First-principles data

substitutional S on the Ni site at the coincidence-site-lattice interface between Si-terminated NiSi2(111) and N-terminated TiN(111), one solute atom per 0.88 nm², matched at 7:12 surface cells, rotated by 10.9°, TiN strained by -2.8% and -2.8% by r2SCAN (remark: not checked against measurements; an idealized interface, with no sites tried inside the TiN) -> segregation energy from a substitutional site in bulk NiSi2 (negative if bound) (most stable site) -3.48 eV